[r²SCAN] CaFeOSe (Cmc21): volume = 18.8 Å³ per atom
[HSE] Li2CeMnCl8 (P2/m): sizes of the largest moments within atomic spheres (Mn) = 4.41 μB
[r²SCAN] ScHf2Ag (Pmma): interband ε2 (0.5 eV) = 65, interband ε2 (0.75 eV) = 54, interband ε2 (1 eV) = 35, interband ε2 (1.25 eV) = 26, interband ε2 (1.5 eV) = 21, interband ε2 (2 eV) = 21
[r²SCAN] CaMgIr2Ga2 (P-3m1): electrons per atom (filled shells, Ir 5d) = 8.4, band centre from the Fermi level (filled shells, Ir 5d) = -2.31 eV, electrons per atom (filled shells, Ga 4s) = 1.4, band centre from the Fermi level (filled shells, Ga 4s) = -6.68 eV, electrons per atom (filled shells, Ga 4p) = 2.5, band centre from the Fermi level (filled shells, Ga 4p) = -2.97 eV
[r²SCAN] CoAlSi (F-43m): volume = 13.5 Å³ per atom
[r²SCAN] Zr2NiAl (P-1): width of hyperbolic range = 0.00 eV, mean interband ε2 from 800 to 2500 nm = 49
[r2SCAN+rVV10] Ba3Ga2As4 (C2/c): elastic constant (C46) = -1.4 GPa
[r2SCAN+rVV10 shifted to the HSE06 gap] NaH2SI (Pmma): refractive index at long wavelengths = 1.77, electronic permittivity = 3.15, refractive index at 589 nm = 1.82, birefringence at long wavelengths = 0.141, birefringence at 589 nm = 0.161, Abbe number = 25
[r2SCAN shifted to the HSE06 gap] Cs6BaF8 (Fm-3m): refractive index at long wavelengths = 1.47, electronic permittivity = 2.16, refractive index at 589 nm = 1.48, Abbe number = 76, onset of direct absorption at 1 per μm = 7.47 eV, computed onset above band gap = 0.42 eV
[r²SCAN] Zr2Mn3Ni (R-3m): magnetisation = 0.90 T, spin polarisation at Fermi level = -14 %
[r²SCAN] SrAuGa2Al (Imm2): mean Bader basin volume (Sr) = 18.7 Å³, mean Bader basin volume (Au) = 30.9 Å³, mean Bader basin volume (Ga) = 21.4 Å³, mean Bader basin volume (Al) = 12.3 Å³
[r²SCAN] NbCoRhCu (F-43m): colour CIELAB (L*) = 79, colour CIELAB (a*) = 4, colour CIELAB (b*) = -3, colour CIELAB (C*) = 5